Computed values

rhombohedral TlYS2 in R-3m by r2SCAN with spin–orbit coupling => number density of carriers of each sign without doping at 900 K 3.7e+15 cm⁻³
orthorhombic Sr2SnSe3 in Immm by r2SCAN with spin–orbit coupling => number density of carriers of each sign without doping at 900 K 1.8e+16 cm⁻³
rhombohedral TlSmSe2 in R-3m by r2SCAN with spin–orbit coupling => number density of carriers of each sign without doping at 900 K 1.9e+16 cm⁻³
rhombohedral Ba6AsP3 in R3 by HSE06 with spin–orbit coupling => number density of carriers of each sign without doping at 900 K 2.2e+16 cm⁻³